Calculated properties

Y2Pt2Bi (space group P4/mbm) was studied in GGA-PBE, where its net magnetic moment μ equals 0.00 μ_B/atom.
Rh2IrZn5 (space group Pnma, no. 62) was studied in r²SCAN+rVV10, where its net magnetic moment μ equals 0.00 μ_B/atom.
Ba3MoTc2O9 (space group C2/m, no. 12) was studied in r²SCAN+U, where its net magnetic moment μ equals 0.00 μ_B/atom.
Within GGA-PBE, silver(I,III) oxide (space group P4/mmm, no. 123) is found to have a net magnetic moment μ of 0.20 μ_B/atom.
Within r²SCAN, gold(I) chloride (space group Ibam, no. 72) is found to have an enthalpy of formation of -0.29 eV atom⁻¹. Measurements on AuCl (rhomb) find a formation enthalpy of -36.4 kJ/mol, or -0.189 eV/atom (298 K).
BaSbO2(OH)3 (space group P-1, no. 2) was studied in r²SCAN+rVV10, where its G equals 28 GPa and its tensile modulus equals 72 GPa.
Within r²SCAN, LuTaW2B8 (space group P6/mmm) is found to have a mass density of 12.09 g cm⁻³, an atomisation energy per atom of 6.94 eV atom⁻¹ and a total density of states (TDOS) at EF of 0.32 per eV per atom.
Within r²SCAN+rVV10, Cs2TiSiS6 (space group P-1, no. 2) is found to have a mass density of 3.04 g cm⁻³, an energy relative to competing phases of 62 meV/atom and an atomisation energy per atom of 4.20 eV atom⁻¹.
Within r²SCAN, Ga3Al3O6N2 (space group R-3m) is found to have a cell volume per atom of 9.7 Å³ per atom.
Within r²SCAN, cubic rubidium hexafluorogermanate is found to have an electronic part of the relative permittivity at the r²SCAN level of 1.99.
SrCa2UN4 (space group Fmm2, no. 42) was studied in HSE, where its calculated minimum direct band gap equals 2.70 eV.
Within GGA-PBE, SrPt2Si (space group Cmcm, no. 63) is found to have a mass density of 10.07 g cm⁻³ and an energy relative to competing phases of 52 meV/atom.
Within r²SCAN, Rb2NaGdF6 (space group I4/m, no. 87) is found to have a mass density of 4.39 g cm⁻³, an energy relative to competing phases of 20 meV/atom and an atomisation energy per atom of 4.72 eV atom⁻¹.
Ca2Fe3O8 (space group P1) was studied in r²SCAN+U, where its mass density equals 4.05 g cm⁻³.
CoNb3S6 (space group P6322, no. 182) was studied in r²SCAN, where its enthalpy of formation equals -1.20 eV atom⁻¹.
lithium nickel vanadate (space group Imma, no. 74) (element: Li) was studied in the removal of an element (r²SCAN+U, with a rival that only a learned potential relaxed), in part estimated by learned potentials, where its ΔE vs. competing phases (all Li extracted) equals 114 meV/atom and its energy above hull after full Li removal equals 114 meV/atom.
CsWOF5 (space group Imm2, no. 44) was studied in r²SCAN+rVV10, where its cell volume per atom equals 22.9 Å³ per atom.
Within r²SCAN+U+rVV10, WMoCl4 (space group Cm) is found to have a mass density of 4.96 g cm⁻³ and an energy relative to competing phases of 281 meV/atom.
Within GGA-PBEsol, MgBe3Si4N8 (space group P21) is found to have an enthalpy of formation of -1.30 eV atom⁻¹.
Within r²SCAN+rVV10, K2PdBi2 (space group Cmcm, no. 63) is found to have a bulk modulus of 20 GPa.
La3N2Br3 (space group Cmcm) was studied in GGA-PBE, where its enthalpy of formation equals -1.83 eV atom⁻¹.
Within r²SCAN+rVV10, RbNi(SeH)Se (space group P21/m, no. 11) is found to have an enthalpy of formation of -0.56 eV atom⁻¹.
Within GGA-PBE, K6Te5 (space group P31m) is found to have an enthalpy of formation of -0.86 eV atom⁻¹.
Within HSE, RaBa3Ta2O9 (space group P-3m1, no. 164) is found to have a calculated minimum direct band gap of 4.69 eV, a mass density of 7.31 g cm⁻³ and an energy relative to competing phases of 50 meV/atom.